Calculated properties

Formula, Space group, System, Functional, Remark, Top optical phonon [cm-1]
tetragonal Pt8Pd2ZnHg, "I4/mmm, No. 139", constrained to the Pt8Ni2ZnHg lattice, r2SCAN, without LO-TO splitting, 227
trigonal RbHgInBr6, "P312, No. 149", -, r2SCAN+D3(BJ)-ATM, without LO-TO splitting, 183